Calculated properties

When the (001) facet of BaSr$_{2}$Pd (No. 63) (15.5 Å thick layer) is calculated with HSE06, the mean density of states in a window of roughly ±0.2 eV centred on E$_{F}$ is 0.586 states/eV per atom. We ran BEEF-vdW on the (010) facet of Rb$_{2}$CaSn$_{2}$Se$_{4}$ (No. 12) (4.2 Å thick layer) and found that its electron affinity χ is 3.5 eV. When Cl substituting for S (site 2 of 2) in In$_{5}$GaSe$_{4}$S$_{2}$ (No. 156) (sublattice concentration 1/6) is calculated with r2SCAN+D4, the substitution energy is 0.9 eV. When a neutral Sc vacancy in Sc3Ir2CoSn3 (P-62m) (27-atom cell) is calculated with PBEsol+DMFT, the largest long-lived d-shell local moment in the paramagnetic state is 0.408 Bohr magnetons and the largest instantaneous d-shell magnetic moment is 1.447 Bohr magnetons. When Sc$_{2}$AgGa$_{2}$ (No. 127) is calculated with optB88-vdW (remark: doubtful: it includes the strain energy of another functional's geometry), the enthalpy of formation is -0.5 eV atom⁻¹. When Hf$_{2}$TiGa$_{2}$ (No. 127) is calculated with PET-OMat-S (machine-learned potential), the mean atomic volume is 19 Å³/atom. We ran r2SCAN on the (10$\bar{1}$0) facet of MgHf$_{2}$Ni$_{4}$Al (No. 164) (10.7 Å thick layer) and found that its surface formation energy is 2.5 J/m^2. When ZrFeGa (No. 189) is calculated with MACE-MPA-0 (machine-learned potential), the c$_{44}$ is 67.45 GPa, the highest zone-center phonon frequency of the computed cell is 201.0 1/cm, the Hill-averaged Poisson ratio is 0.321, the polycrystalline longitudinal elastic wave velocity v$_{l}$ is 4.963 km/s, the S-wave velocity of the polycrystalline material is 2.547 km/s and the Θ$_{D}$ (elastic) is 338.6 K. When a neutral missing S atom (site 1 of 2) in TiS$_{2}$I$_{2}$ (No. 12) (calculated in a cell of 30 atoms) is calculated with rVV10, the calculated widest gap in the density of states around E$_{F}$ is 0.571 eV and the calculated E$_{LUMO}$ − E$_{HOMO}$ is 0.571 eV. When the (11$\bar{2}$0) facet of TbGa$_{2}$ (No. 191) (8.4 Å thick layer) is calculated with PBEsol, the surface formation energy is 1.4 J/m^2. When MnNi$_{3}$ (No. 194) is calculated with r2SCAN, the magnetic moment per atom is 1.4 Bohr magnetons per atom. As measured, MnNi3 (Cu3Au type (L1_2), Pm-3m) has a saturation moment per atom of 1.02 μB. We ran PBEsol on Sn substituting for Bi in Sc$_{4}$BiS$_{2}$ (No. 11) (sublattice concentration 1/4) and found that its substitution energy is 0.0 eV.